{"compound": "gaseous CrOCl", "system": "name: chlorooxochromium", "method": "ωB97M-V//ωB97X-D3(BJ)", "remark": "spin-contaminated", "Cr 3d contribution to the hole orbital after ionisation without geometry relaxation [%]": 41, "O 2p contribution to the hole orbital after ionisation without geometry relaxation [%]": 28, "Cr 4s contribution to the hole orbital after ionisation without geometry relaxation [%]": 22, "proportion of the orbital losing an electron on vertical ionization that is not described by the free atoms' occupied shells [%]": 6, "rms radius of the orbital vacated by ionization without geometry relaxation [angstrom]": 1.4}